[r2SCAN] Ni3 Pt1 Si4 Ti4 [Pm, #6], neutral Ni vacancy (site 1 of 3), 24-atom supercell: DOS within ~0.4 eV of EF = 0.535 states/eV per atom
[PBE] Au4 Cu1 [R-3m, #166]: DOS within ~0.4 eV of EF = 0.309 states/eV per atom